Calculated properties

At the PBEsol + transition-state theory with r2SCAN vibrations level, Al₃Hf in I4/mmm (stoichiometric, D0_22 structure) (remark: the same calculation in r2SCAN missed its lab check on diffusion in compounds; a lower path may exist) shows an E_a(Hf, ∥ c, 300 °C) for net transport, non-tracer of 4.65 eV, a base-10 logarithm of the net-transport diffusion coefficient of hafnium along [001], as distinct from its tracer value, in cm²/s at 100 °C of -63.3, a base-10 logarithm of the net-transport diffusion coefficient of hafnium along [001], as distinct from its tracer value, in cm²/s at 300 °C of -41.4 and a base-10 logarithm of the net-transport diffusion coefficient of hafnium along [001], as distinct from its tracer value, in cm²/s at 400 °C of -35.3.